Calculated properties

Q: What does PBEsol give for CoRhNi4Si6 (space group I4/mmm)?
A: The formation energy is -0.44 eV/atom.

Q: What does HSE06 give for the Mg2NiAg (1 1 0) surface (space group P4/mmm) (thickness t = 15.2 Å)?
A: The theoretical band gap is 0.00 eV.

Task: estimate the HSE06 result for Ag substituting for Mg in MgScPt (space group P31m) (1 in 9).
Answer: density of states within about 0.4 eV of the Fermi level 0.567 states/eV per atom

Q: What does HSE06 give for Bi incorporated on the Be sublattice in wurtzite-derived BeSiN2 (site fraction 1/8)?
A: The theoretical widest gap near the Fermi level is 1.784 eV, the theoretical gap between filled and empty levels is 0.891 eV, the net spin moment of the cell is 1 μB and the largest spin moment on one atom is 0.124 μB.

Task: estimate the LDA result for Mn incorporated on the Mo sublattice (next to 6 Ge and 4 Si) in WMo2Ge3Si3 (space group Cm) (site fraction 1/6) (remark: doubtful: it includes the strain energy of another functional's geometry).
Answer: substitution energy 1.01 eV

Task: estimate the MS-B86bl result for MnCo3Se4 (space group P-43m).
Answer: density of states within about 0.4 eV of the Fermi level 0.774 states/eV per atom, spin polarisation near the Fermi level -5.73 % and largest spin moment on one atom 4.060 μB

Task: estimate the HSE06 result for Bi incorporated on the Sn sublattice in Ba2CaSnSe4 (space group P2/m) (site fraction 1/4).
Answer: theoretical widest gap near the Fermi level 1.279 eV, theoretical gap between filled and empty levels 0.518 eV, net spin moment of the cell 1 μB and largest spin moment on one atom 0.294 μB

In the lab, Fe3Al (Fm-3m) shows an ordered moment of 1.46 μB (D03, for Fe, Fe1 site).
Task: estimate the HSE06 result for D03 Fe3Al.
Answer: density of states within about 0.4 eV of the Fermi level 0.482 states/eV per atom, spin polarisation near the Fermi level -52.86 % and largest spin moment on one atom 3.150 μB